amorphous In-Zn-O with In:Zn = 2:1, O atom (bonded to 2 In and 2 Zn; to 1 In and 2 Zn without the defect; 2.82 Å from the defect) at an O vacancy holding one H (charge -1; as H on metal; the missing O was bonded to 2 In and 1 Zn; nearest metals In at 1.4 Å, In at 2.0 Å, Zn at 3.1 Å, Zn at 3.2 Å and In at 3.7 Å) | LAK on r²SCAN geometries (remark: such values missed their lab check; a learned potential made the glass; metals trap two of the electrons, and in HSE06 such forms are almost never as stable as charge +1; includes a lasting rearrangement of the glass) | ¹⁷O quadrupole coupling C_Q (eQV_zz/h) -2.26 MHz
amorphous Ga-Zn-O with Ga:Zn = 1:1, O atom (bonded to 1 Ga and 3 Zn; 2.95 Å from the defect) at an O vacancy holding two H (charge +2; as one H on metal and a hydroxyl; the missing O was bonded to 2 Ga and 1 Zn; nearest metals Ga at 1.8 Å, Zn at 2.2 Å, Ga at 2.9 Å, Zn at 3.1 Å and Ga at 3.2 Å) | LAK on r²SCAN geometries (remark: such values missed their lab check; a learned potential made the glass) | ¹⁷O quadrupole coupling C_Q (eQV_zz/h) -1.94 MHz
amorphous In-Ga-Zn oxide (In:Ga:Zn = 1:4:1), O atom (neighbours Ga at 1.80 Å (which has 4 O), Ga at 1.83 Å (5 O); 2.92 Å from the defect) at an O vacancy holding one H (charge -1; as H on metal; the missing O was bonded to 3 Ga; nearest metals Ga at 1.7 Å, Ga at 1.7 Å, Ga at 1.7 Å, Ga at 3.5 Å and Ga at 3.7 Å) | LAK on r²SCAN geometries (remark: such values missed their lab check; a learned potential made the glass; metals trap two of the electrons, and in HSE06 such forms are almost never as stable as charge +1) | ¹⁷O quadrupole coupling C_Q (eQV_zz/h) -7.12 MHz | EFG tensor asymmetry 0.16
amorphous InGaZnO_x (In/Ga/Zn molar ratio 1/3/6), O atom (bonded to 1 Ga and 3 Zn; 3.57 Å from the defect) at an O vacancy holding two H (charge +2; as one H on metal and a hydroxyl; the missing O was bonded to 1 Ga and 3 Zn; nearest metals Ga at 1.6 Å, Zn at 2.1 Å, Zn at 2.1 Å, Zn at 2.6 Å and In at 3.4 Å) | HSE06 on r²SCAN geometries (remark: such values missed their lab check; a learned potential made the glass) | ¹⁷O quadrupole coupling C_Q (eQV_zz/h) -2.18 MHz
amorphous In-Ga-O with In:Ga = 2:1, O atom (bonded to 3 In and 1 Ga; 3.11 Å from the defect) at interstitial H (charge -1; as a hydroxyl; nearest metals In at 2.4 Å, In at 2.5 Å, In at 2.5 Å, In at 2.6 Å and Ga at 3.0 Å) | HSE06 on r²SCAN geometries (remark: such values missed their lab check; a learned potential made the glass; metals trap two of the electrons, and in HSE06 such forms are almost never as stable as charge +1; includes a lasting rearrangement of the glass) | ¹⁷O quadrupole coupling C_Q (eQV_zz/h) 4.31 MHz
amorphous In-Ga-Zn oxide (In:Ga:Zn = 2:1:3), O atom (bonded to 2 Ga and 1 Zn; 3.74 Å from the defect) at an O vacancy with one H 3.7 Å away (charge +1; as H on metal; the missing O was bonded to 3 In and 2 Zn; the metals nearest to the vacant site are Zn at 2.2 Å, In at 2.2 Å, In at 2.3 Å, In at 2.5 Å and Zn at 2.5 Å) | HSE06 on r²SCAN geometries (remark: such values missed their lab check; a learned potential made the glass) | ¹⁷O quadrupole coupling C_Q (eQV_zz/h) 5.53 MHz